Calculated properties

BaTe3 (space group P-42_1m), +1.2% strain applied along the [100] axis / PBEsol (remark: doubtful) / min. Te–1NN distance: 2.997 Å
Ge2Bi2Te5 (space group Cm) / PBEsol / min. Te–1NN distance: 2.743 Å / maximum first-shell Te–neighbour separation r_max: 3.253 Å
ordered WSe1.75Te0.25 (space group Cm) / PBE+D3(BJ) / min. Te–1NN distance: 2.709 Å / maximum first-shell Te–neighbour separation r_max: 2.710 Å
ordered Sb2Te1.5Se1.5 (space group Cm) / LDA / min. Te–1NN distance: 2.958 Å / maximum first-shell Te–neighbour separation r_max: 3.426 Å
WMo2VTe8 (space group Pm) / PBE+D3(BJ) / min. Te–1NN distance: 2.657 Å / maximum first-shell Te–neighbour separation r_max: 2.813 Å
Bi2Sb2SeTe5 (space group Cm) / PBE+D3(BJ) / min. Te–1NN distance: 2.965 Å / maximum first-shell Te–neighbour separation r_max: 3.245 Å
SnGe3TeSe3 (space group Pm) / rVV10 / min. Te–1NN distance: 2.804 Å / maximum first-shell Te–neighbour separation r_max: 2.868 Å
Cd2Zn6S6TeSe (space group Pm) / PBEsol / min. Te–1NN distance: 2.545 Å / maximum first-shell Te–neighbour separation r_max: 2.586 Å
Cd5HgSe3Te3 (space group Cm) / PBEsol / min. Te–1NN distance: 2.774 Å / maximum first-shell Te–neighbour separation r_max: 2.816 Å
Sn2Ge2SeTe3 (space group Cm) / PBE / min. Te–1NN distance: 2.867 Å / maximum first-shell Te–neighbour separation r_max: 3.377 Å
Sn2Ge2Se3Te (space group Pm) / rev-vdW-DF2 / min. Te–1NN distance: 2.771 Å / maximum first-shell Te–neighbour separation r_max: 2.956 Å
PbCd3Se2Te2 (space group Pm) / PBE / min. Te–1NN distance: 2.807 Å / maximum first-shell Te–neighbour separation r_max: 3.132 Å
ordered Cd0.75Hg0.25Te (space group Cm) / PBEsol / min. Te–1NN distance: 2.811 Å / maximum first-shell Te–neighbour separation r_max: 2.821 Å
Ge6SSe3Te2 (space group C2/m) / r²SCAN / min. Te–1NN distance: 2.841 Å / maximum first-shell Te–neighbour separation r_max: 3.027 Å
MoTe2 (space group P2_1/m) / PBE+D3(BJ) / min. Te–1NN distance: 2.701 Å / maximum first-shell Te–neighbour separation r_max: 2.804 Å
Y2Bi2Se3Te3 (space group Cm) / r²SCAN+D3(BJ) / min. Te–1NN distance: 2.989 Å / maximum first-shell Te–neighbour separation r_max: 3.252 Å